Simulation summary

crystal & space group & case & functional & theoretical EP at the smallest direct gap [eV] \\
\hline
C14H12O3N4 & P21 & gap: HSE06, wavelength: 589, thickness: 500 & r²SCAN+D4 & 0.19 \\
MgGaF5 & C2221 & gap: G0W0, wavelength: 157, thickness: 500 & DFT-r2SCAN & 4.19 \\
CaB2C6 & Fmm2 & gap: HSE06, wavelength: 589, thickness: 500 & DFT-r2SCAN & 3.41 \\
wolframite-type ScTaO4 & - & gap: HSE06, wavelength: 265, thickness: 500 & DFT-r2SCAN & 0.33 \\